DFT results

Ta4W (I4/m) / HSE / calculated band gap: 0.00 eV